First-principles data

Neutral antisite aluminum on the gallium sublattice (site 4 of 4) in rhombohedral ordered Ga0.8Al0.2As0.8Sb0.2 [R3m, No. 160] (30-atom cell) was studied in HSE06, where its theoretical widest DOS gap near the Fermi level EF equals 0.571 eV and its theoretical energy separation between the highest filled and lowest empty states equals 0.571 eV.
trigonal Sn6Ir5Mn [P-31m, No. 162] (middle pair) was studied in r2SCAN, where its mean density of states in a window of roughly ±0.4 eV centred on EF equals 0.445 states/eV per atom, its spin polarisation of the electronic states near the Fermi level equals -6.00 %, its total magnetization of the cell equals 7.076 μB, its maximum site-projected spin moment equals 3.901 μB and its energy of the pair relative to the two isolated defects equals -0.250 eV.
monoclinic Sn4Si9C [Cm, No. 8] was studied in PET-OMat-S (machine-learned potential), where its ΘD (elastic) equals 361.5 K.
Within HSE06, a neutral Cu interstitial in SrPbSe2 [R-3m] (28-atom cell, from the pure elements) (remark: doubtful: it includes the strain energy of another functional's geometry) is found to have an E_form of 2.01 eV.
orthorhombic GaIn2Ba(010) surface [Amm2, No. 38] (10.1 Å film) was studied in PBEsol, where its γ_surf equals 0.52 J/m^2.
Within HSE06, lithium at the palladium position (4-fold site) in tetragonal Ga2Pd7Sc [I4/mmm, No. 139] (14.3% Li) is found to have a mean density of states in a window of roughly ±0.4 eV centred on EF of 0.266 states/eV per atom.
Within MACE-MPA-0 (machine-learned potential), tetragonal Rh3TaTi2 [P4/mmm, No. 123] is found to have an elastic stiffness constant C44 of 64.43 GPa, an isotropic Poisson ratio (VRH) of 0.369, a speed of sound (longitudinal, polycrystalline) of 5.183 km s⁻¹, a speed of sound (shear waves, polycrystal) of 2.361 km s⁻¹ and a ΘD (elastic) of 319.8 K.
tetragonal IrSrGe3(100) surface [I4mm, No. 107] (8.9 Å film) was studied in r²SCAN+SOC, where its work function equals 3.97 eV.